Calculated properties

We ran rev-vdW-DF2 on H2O on the Ru(0001) surface at a 2,3-dimethyl-1,3-butadiene precoverage of 1.3 molecules nm⁻² (1.59 nm² cell, dmbd: 2,3-dimethylbutadiene) and found that its q_Bader(ads) is 0.00 e, its adsorption-induced work function change is -0.10 eV and its maximum harmonic vibrational wavenumber of the adsorbate is 3529 1/cm.